DFT results

Crystal & Symmetry & Method & Result \\
\hline
C13H10Ag3As2NO5 & P-1 & r²SCAN+rVV10 & mean Bader basin volume (Ag) 20.0 Å³; mean Bader basin volume (C) 11.7 Å³; mean Bader basin volume (As) 9.2 Å³; mean Bader basin volume (O) 15.2 Å³; mean Bader basin volume (N) 17.2 Å³; mean Bader basin volume (H) 6.2 Å³ \\
TlV2O4(IO3)3 & Ima2 & r2SCAN & mean Bader basin volume (Tl) 32.0 Å³; mean Bader basin volume (V) 6.5 Å³; mean Bader basin volume (I) 15.2 Å³; mean Bader basin volume (O) 15.0 Å³ \\
CoIr$_2$ & No. 71 & r2SCAN & mean Bader basin volume (Co) 9.6 Å³; mean Bader basin volume (Ir) 15.0 Å³ \\
Ti$_2$NbIn$_2$ & No. 12 & r2SCAN & mean Bader basin volume (Ti) 13.7 Å³; mean Bader basin volume (Nb) 20.7 Å³; mean Bader basin volume (In) 23.6 Å³ \\
Co5Ni & Cm & r2SCAN & mean Bader basin volume (Co) 10.6 Å³; mean Bader basin volume (Ni) 10.8 Å³ \\
titanium monoaluminide & No. 63 & r2SCAN & mean Bader basin volume (Ti) 13.0 Å³; mean Bader basin volume (Al) 19.7 Å³ \\
MgNiO3 & R-3 & r²SCAN+U & mean Bader basin volume (Mg) 4.6 Å³; mean Bader basin volume (Ni) 6.7 Å³; mean Bader basin volume (O) 11.7 Å³ \\
La3Cu3In & Cmcm & r2SCAN & mean Bader basin volume (La) 25.4 Å³; mean Bader basin volume (Cu) 21.3 Å³; mean Bader basin volume (In) 29.1 Å³ \\